We ran PBEsol on a TcUC2(001) slab in Pnma (16.4 Å thick film) and found that its electronic density of states near the Fermi level (within about 0.2 eV) is 1.323 states/eV per atom.

When a Ga3Pd2Mg2(001) slab in C2/m (6.2 Å thick film) is calculated with MS-PBEl, the electronic density of states near the Fermi level (within about 0.2 eV) is 0.842 states/eV per atom.

When a Ga2PdIrLa(100) slab in P4/nmm (8.5 Å thick film) is calculated with HSE06, the electronic density of states near the Fermi level (within about 0.2 eV) is 0.459 states/eV per atom.

We ran r2SCAN on a Pt8Ir(110) slab in I4/mmm (17.6 Å thick film) and found that its electronic density of states near the Fermi level (within about 0.2 eV) is 1.692 states/eV per atom.

We ran BEEF-vdW on the (100) surface of Pt4Cu3Sn in I4/mmm (10.0 Å film) (remark: doubtful) and found that its electronic density of states near the Fermi level (within about 0.2 eV) is 0.488 states/eV per atom.

When Pd6PtMo2 in C2/m is calculated with r²SCAN-L, the electronic density of states near the Fermi level (within about 0.2 eV) is 0.955 states/eV per atom.

When an Ir2Lu5(001) slab in C2/c (10.4 Å thick film) is calculated with PBEsol, the electronic density of states near the Fermi level (within about 0.2 eV) is 0.894 states/eV per atom.

When the (001) surface of ScPdIn2 in Cmcm (14.5 Å film) is calculated with PBEsol, the electronic density of states near the Fermi level (within about 0.2 eV) is 0.490 states/eV per atom.

We ran AM05 on a Ni2Nb3(110) slab in I4/mmm (9.0 Å thick film) and found that its electronic density of states near the Fermi level (within about 0.2 eV) is 1.159 states/eV per atom.

When a Ta2NbV2C5(110) slab in I4/mmm (8.7 Å thick film) is calculated with HSE06, the electronic density of states near the Fermi level (within about 0.2 eV) is 0.385 states/eV per atom.

We ran HISS+SOC on an InAg3Ca(100) slab in I4mm (10.3 Å thick film) and found that its electronic density of states near the Fermi level (within about 0.2 eV) is 0.423 states/eV per atom.

When a PdPtTe4(110) slab in C2/m (7.9 Å thick film) is calculated with HSE06, the electronic density of states near the Fermi level (within about 0.2 eV) is 0.272 states/eV per atom.

We ran TASK on the (100) surface of NbSiSb in P4/nmm (7.3 Å film) and found that its electronic density of states near the Fermi level (within about 0.2 eV) is 0.568 states/eV per atom.

When an Ir2Mo(101) slab in I4_1/amd (7.6 Å thick film) is calculated with PBEsol, the electronic density of states near the Fermi level (within about 0.2 eV) is 1.083 states/eV per atom.

When an Al4Zn4Mg5(101) slab in I4/m (11.3 Å thick film) is calculated with PBEsol, the electronic density of states near the Fermi level (within about 0.2 eV) is 0.355 states/eV per atom.

We ran r2SCAN on a Zr4HfC4(100) slab in I4/m (11.1 Å thick film) and found that its electronic density of states near the Fermi level (within about 0.2 eV) is 0.258 states/eV per atom.

We ran PBEsol on a (110) film of MnFeAl2 (about 8 Å thick, with Cr for the outermost Fe) and found that its electronic density of states near the Fermi level (within about 0.2 eV) is 0.754 states/eV per atom, its spin polarization ratio near the Fermi energy is 23.59 % and its largest atomic spin magnetic moment is 2.650 μ_B.

We ran rev-vdW-DF2 on FeB2 in P6_3/mmc and found that its electronic density of states near the Fermi level (within about 0.2 eV) is 0.460 states/eV per atom.

When a Zr2HfCN2(100) slab in I4/mmm (9.7 Å thick film) is calculated with MS0, the electronic density of states near the Fermi level (within about 0.2 eV) is 0.384 states/eV per atom.

When a thin (001)-oriented layer of Ti5O2 (~8 Å thick, outermost Ti replaced by V) is calculated with PBEsol, the electronic density of states near the Fermi level (within about 0.2 eV) is 0.855 states/eV per atom.

When a Zn6Au8Pd(0001) slab in R-3 (10.6 Å thick film) is calculated with PBEsol (remark: doubtful), the electronic density of states near the Fermi level (within about 0.2 eV) is 0.279 states/eV per atom.

We ran r2SCAN on a Zn3NiPt(110) slab in C2/c (8.2 Å thick film) and found that its electronic density of states near the Fermi level (within about 0.2 eV) is 0.350 states/eV per atom.

When a thin (0001)-oriented layer of Sn2Sc6O (thickness: approx. 10 Å, indexing: ordered cell, substitution: Y for outermost Sc) is calculated with HSE12s, the electronic density of states near the Fermi level (within about 0.2 eV) is 0.814 states/eV per atom.

We ran HSE06+D3(BJ) on a sheet of TaMoTe4 in Pmn21 (1 layer) and found that its electronic density of states near the Fermi level (within about 0.2 eV) is 0.200 states/eV per atom.

When a NiYGe2(001) slab in Cmcm (4.1 Å thick film) is calculated with r2SCAN, the electronic density of states near the Fermi level (within about 0.2 eV) is 0.803 states/eV per atom.

We ran PBEsol on a Zn2CuAu(100) slab in Pmmn (8.8 Å thick film) (remark: doubtful) and found that its electronic density of states near the Fermi level (within about 0.2 eV) is 0.393 states/eV per atom.

When a VTiGe(001) slab in I4/mmm (13.8 Å thick film) is calculated with r2SCAN, the electronic density of states near the Fermi level (within about 0.2 eV) is 0.703 states/eV per atom.

We ran r2SCAN on the (100) surface of Au2Al in Pnma (13.6 Å film) (remark: doubtful) and found that its electronic density of states near the Fermi level (within about 0.2 eV) is 0.255 states/eV per atom.

When a 2D sheet of ScGeSe3 in Cmc2_1 (1L) is calculated with r2SCAN, the electronic density of states near the Fermi level (within about 0.2 eV) is 0.233 states/eV per atom.

When the (001) surface of Y2Nb2C3 in C2/m (10.9 Å film) is calculated with v2-sregTM, the electronic density of states near the Fermi level (within about 0.2 eV) is 0.482 states/eV per atom.

We ran v2-sregTM on a SnIn2Rh2(100) slab in P4/mbm (3.5 Å thick film) and found that its electronic density of states near the Fermi level (within about 0.2 eV) is 0.767 states/eV per atom.

We ran r²SCAN+D3(BJ)+SOC on Sc5SnBi4 in I4/m and found that its electronic density of states near the Fermi level (within about 0.2 eV) is 0.261 states/eV per atom.